First-principles data

formula	symmetry	functional	result
Cs₂CuZnCl₆	I4/mmm	r2SCAN+U+rVV10	computed band gap 1.32 eV
C6H9BBr3P	P21/c	r2SCAN+rVV10 shifted to the HSE06 gap	refractive index at 589 nm (nearly perpendicular to the bc plane) 1.79; refractive index at 589 nm (along b) 1.79; refractive index at 589 nm (at 10° from c) 1.83
SeO2	P212121	r2SCAN+rVV10	bulk over shear modulus 1.24; longitudinal sound speed 3.49 km/s; transverse sound speed 2.18 km/s; mean sound speed 2.40 km/s; Debye temperature 294 K; minimum lattice thermal conductivity 0.74 W/(m K)
Th₂CBr₃	C2/m	HSE06	computed band gap 0.32 eV